First-principles data

compound	space group	system	functional	remark	formation energy [eV]
AlTaO4	Pbcn	neutral O vacancy (next to 1 Al and 2 Ta), 48-atom cell, from the pure elements	PBE	doubtful: it includes the strain energy of another functional's geometry	6.37
KZnAs	#194	neutral point defect V$_{\mathrm{As}}$, 24-atom cell, from the pure elements	PET-OMat-S (machine-learned potential)	-	2.75
LaYAl$_2$O$_6$	#155	neutral point defect Y$_{\mathrm{La}}$, 40-atom cell, from the pure elements	PET-OMat-S+D3(BJ) (machine-learned potential)	-	0.01
MgCd$_2$Zn$_3$O$_6$	#156	neutral point defect V$_{\mathrm{Cd}}$ (site 2 of 2), 36-atom cell, from the pure elements	SevenNet-0 (machine-learned potential)	-	4.33
InGaAlAs3	P3m1	neutral Al vacancy, 24-atom cell, from the pure elements	PBE	doubtful: it includes the strain energy of another functional's geometry	3.26
β-Ti$_3$Au	#223	neutral point defect V$_{\mathrm{Au}}$, 32-atom cell, Au-rich	PBEsol	-	4.50
PtSeTe	#156	neutral point defect Se$_{\mathrm{Te}}$, 27-atom cell, from the pure elements	PBE	doubtful: it includes the strain energy of another functional's geometry	-0.17
Mo$_6$SbS$_8$	#148	neutral point defect Sb$_{\mathrm{S}}$ (next to 3 Mo and 1 Sb), 30-atom cell, from the pure elements	r2SCAN	doubtful: it includes the strain energy of another functional's geometry	3.50
ordered Ga$_{0.75}$Al$_{0.25}$P$_{0.75}$As$_{0.25}$	#160	neutral point defect V$_{\mathrm{Al}}$, 32-atom cell, from the pure elements	PBE	-	4.37
ordered Ta$_{1.5}$Nb$_{0.5}$O$_5$	#6	neutral point defect V$_{\mathrm{O}}$ (site 3 of 10), 28-atom cell, from the pure elements	MACE-MPA-0 (machine-learned potential)	-	5.42
Ge9Si	Cm	neutral Ge vacancy (site 5 of 9), 30-atom cell, Si-rich	PET-OMat-S (machine-learned potential)	-	2.42
ordered Hf$_{0.5}$Ti$_{0.5}$Si$_2$	#38	neutral point defect V$_{\mathrm{Si}}$ (site 3 of 4), 30-atom cell, from the pure elements	PBE	-	1.39